Crystal & Space group & Case & Theory & Remark & Highest optical phonon frequency at Γ [1/cm] & measured \\
\hline
rhombohedral carbon (C) & No. 166 & +3.6% strain along [0001], no Poisson relaxation & vdW-DF-C09 & doubtful: the k-mesh, or the interpolation on it, may be too coarse; without LO-TO splitting & 1610 & unstrained C (diamond, Fd-3m): highest zone-centre phonon = 1332 cm⁻¹ (single crystal, T2g, Raman) \\